{"formula": "Si2H6* → SiH3SiH2* + H* over Si-terminated NbSi2(10-12) in the presence of 7.8 CH3 per nm²", "case": "1.53 nm² cell", "xc": "rev-vdW-DF2", "remark": "not checked against measurements; the surface itself rearranges; an adsorbed state may be short-lived; it may split as it lands; the layer rearranges into a higher form than its reference, and a lower one may exist; may include a further rebuilding of the surface", "reaction energy at infinite separation of the adsorbed species [eV]": -0.77}
{"formula": "vacuum-separated ZrO2 (112) slab containing 8 cation planes and constructed from the tetragonal structure (space group P42/nmc)", "case": "indexed on a 3.6 × 3.6 × 5.2 Å cell, with 2 × (O replaced by 2 F) on each face per 37 Å² cell", "xc": "PBEsol on r2SCAN+rVV10 geometries", "remark": "not checked against measurements; it may have no barrier to the lower form; only metastable", "E_surf (mean of both faces, relative to the crystal and free HF and H2O at 0 K) [J/m²]": -0.54, "energy measured from bulk monoclinic (P21/c) and reservoirs of free HF and H2O at 0 K [meV per cation]": -76.3, "magnitude of the vacuum potential step across the slab [eV]": 0.00}
{"formula": "the reaction SiHI* → SiH* + I* on Si/Ti-terminated Ti5Si3(0001)", "xc": "optB88-vdW//rev-vdW-DF2", "remark": "the same calculation in rev-vdW-DF2 missed its lab check; the program warned about an electronic state; the barrier may be far too high, as the top wasn't joined to the reactant; no saddle, as the path falls straight to the products", "top of the proposed energy profile, referenced to the adsorbed reactant [eV]": 0.87}
{"formula": "gallium(III) nitride", "sg": "No. 186", "case": "recoiling N atom, wurtzite structure, bonded to 4 Ga, 192-atom cell at 0 K, kicked along [0.11 0.08 -0.19 -1], 10° from pointing at a bonded neighbour, on a line that passes 0.3 Å from the Ga atom 1.9 Å ahead, one trajectory after a recoil of 32.6 eV", "xc": "r2SCAN molecular dynamics", "kinetic energy of the primary knock-on atom at 293.44 fs [eV]": 0.14, "kinetic energy of the primary knock-on atom at 437.3 fs [eV]": 0.33, "kinetic energy of the primary knock-on atom at 658.34 fs [eV]": 0.09}
{"formula": "reaction Si3H8* → SiH3SiH2* + SiH3* on Si-terminated IrSi(011) (axes b < a < c) precovered with 5.1 F per nm²", "case": "1.57 nm² cell", "xc": "harmonic transition-state theory on RPBE//rev-vdW-DF2", "remark": "the surface itself rearranges; any barrier to entering the layer is left out; only an estimate, as no saddle converged; further bonds break past the saddle", "log10(sr) at 300 °C, with sr the reactive sticking coefficient without blocking by the layer": -13.7}
{"formula": "amorphous InGaZnO_x (In/Ga/Zn molar ratio 1/3/6)", "case": "Zn atom (bonded to 4 O; 3.30 Å from the defect) at an O vacancy with one H 3.6 Å away (charge -1; as H on metal; the missing O was bonded to 4 Zn; the metals nearest to the vacant site are Zn at 1.6 Å, In at 1.6 Å, Zn at 1.9 Å, Zn at 3.3 Å and Zn at 3.5 Å)", "xc": "LAK on r2SCAN geometries", "remark": "such values missed their lab check; a learned potential made the glass; metals trap two of the electrons, and in HSE06 such forms are almost never as stable as charge +1", "C_Q (e²qQ/h) of ⁶⁷Zn [MHz]": -14.9}
{"formula": "HfSiO4", "sg": "I41/amd", "case": "F on O's site next to La on Hf's site, charge 0", "xc": "r2SCAN", "O Bader charge (mean of 2 atoms, 3.4 Å from defect centre) [e]": -1.50, "O Bader charge (mean of 3 atoms, 3.5 Å from defect centre) [e]": -1.49}
{"formula": "[Hf(C6H4NO2)(OH)5]²⁻(aq)", "case": "pentagonal bipyramidal, singlet, ligand bound by 1 carboxyl O and 1 ring N; ligand, in any protonation state: picolinate", "xc": "B3LYP-D4/C-PCM with no outer waters", "O–H distance for the bond involving the most positive hydrogen atom [Å]": 0.966, "ZPE correction [kJ mol⁻¹]": 408.3, "number of atoms directly bonded to the hafnium atom": 7}
{"formula": "unpassivated germanium (100) in the p(2×2) tilted-dimer structure", "case": "C atom (in C6H18HfN3; bonded to 3 H and N; C-N 1.45 Å; one of 2 alike) of the adsorbed product of the step Hf(NMe2)3* → Hf(NMe2)2* + NMe2* (earlier: Hf(NMe2)4 dissociates at its bond to NMe2), coverage 0.78 per nm²", "xc": "PBEsol ΔSCF on r2SCAN+rVV10 geometries", "remark": "its lab check passed, but had no case like this; the product may have lower forms", "C 1s binding energy (referenced to the vacuum level of the adsorbate-free surface, calibrated to one measured line) [eV]": 290.39}
{"formula": "Ga_i in amorphous La2Si2O7", "case": "charge +3, mean over cells", "xc": "PBEsol on r2SCAN geometries", "remark": "not checked against measurements; a learned potential made the glass; a lower path may be missing", "Em (10 Å, from lowest-energy site) [eV]": 3.07}
{"formula": "2H-aluminium nitride", "case": "Ge-on-Al substitution complexed with a Be-on-Al substitution (Ge_Al–Be_Al), charge -1, spin 1/2, about Cs symmetry, nucleus: Ge with 4 N at 1.95 to 2.00 Å, part of the defect and with the most spin", "xc": "HSE06", "remark": "this charge is never the stable one; the sign means little, as η is near 1", "CQ(⁷³Ge) [MHz]": -18.7, "electric field gradient asymmetry parameter": 0.93}
{"formula": "the reaction Ir(MeCp)(cod)* → Ir(MeCp)* + cod* on Ir(211) precovered with 7.7 O per nm²", "case": "1.82 nm² cell, cod: 1,5-cyclooctadiene", "xc": "RPBE//rev-vdW-DF2", "remark": "DFT didn't follow the whole path; it binds differently on the clean surface; the clean surface's value is doubtful", "ΔETS relative to the clean surface (gas-phase reference for both) [eV]": 0.81}